DFT results

Formula  System  Method  Remark  E_VBM − E_vac for the upper half of the slab [eV]  Lowest unoccupied eigenvalue of the upper half of the slab, aligned to the vacuum level [eV]
rearranged bare monoclinic HfO2(001) after replacement of 5.7 O/nm² with 2 Br each  surface area of 1.05 nm² per cell  r2SCAN+rVV10  a rebuilt layer, which a real surface needn't reach  -7.46  -4.00